Computed values

At the DFT (r2SCAN) level, Ti2Mn3Si (space group No. 166) shows a bulk modulus B0 of 113 GPa.
At the DFT (r2SCAN) level, the (11-20) surface of Cr2(CN2)3 (space group R-3c) shows a surface energy per unit area of 0.8 J m-2.
According to DFT (r2SCAN), CsClO4 (space group Pnma) has a bulk modulus B0 of 15 GPa. As measured, it has a bulk modulus of 15 GPa.
At the r²SCAN+rVV10 level, Ca5GeP2 (space group No. 15) shows a volume per atom of 26 Å3/atom.
At the DFT (r2SCAN) level, the (10-10) face of epsilon-niobium nitride shows a workfunction of 3.4 eV. Experiment gives NbN (phase not stated) a work function of 3.92 eV.
According to r²SCAN+DMFT at 600 K with a fixed double counting, paramagnetic, YZr2NbFe8 (space group No. 115) (double counting: fixed, bands: r2scan, kelvin: 600) has a computed paramagnetic-phase band gap from dynamical mean-field theory of 0.0 eV, a DMFT long-time local moment along one axis in the paramagnetic state, maximum over sites of 0.89 μ_B and a largest single-axis instantaneous local moment from dynamical mean-field theory of 2.01 μ_B.
At the DFT (r2SCAN) level, the (10-10) surface of Cr2GeC MAX phase (space group P63/mmc) shows a workfunction of 4.4 eV.
According to r²SCAN+U, FeRuTcO6 (space group C2) has a volume per atom of 10 Å3/atom.
At the r²SCAN+rVV10 level, ZnS2 (space group P63/mmc) shows a formation energy per atom of -0.1 eV per atom.
According to DFT (r2SCAN), La4Co4Tl (space group Cmc21) has a ρ of 7.66 g/cm^3, a formation energy ΔEcp relative to the most competing phases of 30 meV per atom, a cohesion energy of 4.23 eV per atom and a N(EF) of 0.68 per eV per atom.
According to DFT (r2SCAN), La3CuO5 (space group No. 11) has a formation energy per atom of -3.1 eV per atom.
At the r²SCAN+rVV10 level, Cr4Se3S3 (space group No. 36) shows a formation energy per atom of -0.9 eV per atom.
At the DFT (r2SCAN) level, NbSiO4 (space group P1) shows a net magnetization of 0.0 μ_B/atom.
According to r²SCAN+rVV10, Sb2B3N3Te2S (space group P321) has a net magnetization of 0.0 μ_B/atom.
At the r²SCAN+rVV10 level, Lu2HgSiO6 (space group C2/c) shows a ρ of 8.43 g/cm^3, a formation energy ΔEcp relative to the most competing phases of 68 meV per atom and a cohesion energy of 6.14 eV per atom.
According to DFT (r2SCAN), NdInVN3 (space group No. 14) has a ρ of 5.92 g/cm^3, a formation energy ΔEcp relative to the most competing phases of 134 meV per atom and a N(EF) of 0.15 per eV per atom.
According to DFT (r2SCAN), GdIn2O4 (space group No. 11) has a volume per atom of 15 Å3/atom.
According to r²SCANh, TiTa2O7 (space group C2/m) has a computed smallest valence-to-conduction band separation at the same k-point of 2.87 eV, a computed band gap in the presence of spin-orbit coupling of 2.86 eV, a ρ of 6.53 g/cm^3 and a formation energy ΔEcp relative to the most competing phases of 37 meV per atom.
According to DFT (PBEsol), V4AlC4 (space group No. 87) has a computed band-gap energy of 0.0 eV.
According to DFT (r2SCAN), Ca2HfRuO6 (space group No. 9) has a highest magnetic moment on any atom of 1.15 μ_B, a net magnetization of 0.19 T and an energy gain of the FM state over the most stable alternative spin configuration of 26 meV per magnetic atom.
At the DFT (r2SCAN) level, ScHf3N5 (space group No. 194) shows a volume per atom of 13 Å3/atom.
At the DFT (r2SCAN) level, CaCu4O3 (space group No. 51) shows a volume per atom of 12 Å3/atom.
According to DFT (r2SCAN), La3MoO6 (space group No. 148) has a formation energy per atom of -3.2 eV per atom.
At the DFT (r2SCAN) level, Ga4Ge3 (space group No. 15) shows a volume per atom of 21 Å3/atom.